We ran r2SCAN meta-GGA on Cs₂NaZrOF₅ in I4mm, No. 107 and found that its electron effective mass mn* (density of states) is 8.0 m_0, its effective density of states in the conduction band at 300 K is 5.7e+20 cm^-3, its ΔE to next CB is 0.76 eV, its hole effective mass mp* is 3.4 m_0, its hole DOS mass mdh is 23 m_0 and its effective valence band density of states (300 K) is 2.8e+21 cm^-3.